First-principles data

formula & case & functional & remark & quadrupole coupling C_Q of ⁷¹Ga [MHz] & field-gradient asymmetry η \\
\hline
low-density a-InGaZnO4 (ρ = 5.24 g/cm³) & Ga atom (bonded to 4 O; 3.06 Å from the defect) at interstitial H (charge -1; as H on metal; nearest metals In at 1.9 Å, In at 2.1 Å, Ga at 3.1 Å, Ga at 3.1 Å and Zn at 3.4 Å) & r2SCAN meta-GGA & such values missed their lab check; a learned potential made the glass; usually not the lowest form at this charge & 8.9 & 0.65 \\